Computed values

Q: What does r²SCAN with semicore states give for an O atom (bonded to 2 Ga and 1 Zn at 1.84 to 2.04 Å) in a-InGaZnO4 (cooling rate 3 K/ps) (pristine, quenched model 4) (remark: such values missed their lab check; a learned potential made the glass)?
A: The quadrupole coupling C_Q of ¹⁷O is 5.17 MHz.

Task: estimate the HSE06 on r²SCAN geometries result for an O atom (bonded to 1 In, 1 Ga and 1 Zn; 3.01 Å from the defect) at an O vacancy holding one H (charge +1; as H on metal; the missing O was bonded to 2 In and 2 Zn; nearest metals Zn at 1.8 Å, Zn at 1.9 Å, In at 2.2 Å, In at 2.6 Å and Ga at 3.4 Å) in In-Ga-Zn oxide (amorphous, 2:1:2 metal atomic ratio) (remark: such values missed their lab check; a learned potential made the glass).
Answer: quadrupole coupling C_Q of ¹⁷O 4.90 MHz